Computed values

Task: estimate the PBE result for CoIr2Si6 (P-3m1, #164) (-1% uniaxial strain parallel to [1-100]).
Answer: density of states within about 0.2 eV of the Fermi energy 0.327 states/eV per atom, elastic strain energy 0.571 meV/atom and uniaxial stress σ (positive in tension) -1.182 GPa

Q: What does MACE-MPA-0 (machine-learned potential) give for NbRu2Co3 (P3m1)?
A: The wavenumber of the lowest-lying optical phonon at the Brillouin zone centre (negative if imaginary) is 60.79 cm^-1.

Q: What does CHGNet 0.3.0 (machine-learned potential) give for BaSnO2S (P4/mmm, #123)?
A: The elastic stiffness c44 is 16.02 GPa, the Poisson's ratio from the Hill-averaged bulk and shear moduli is 0.342, the longitudinal wave velocity of the polycrystalline aggregate is 5.178 km s⁻¹, the transverse sound velocity vt of the polycrystalline aggregate is 2.536 km s⁻¹ and the θD from elastic constants is 320.3 K.

Q: What does PET-MAD-S 1.6 (machine-learned potential) give for TaSi4C5 (R3m, #160)?
A: The formation enthalpy is -0.21 eV/atom.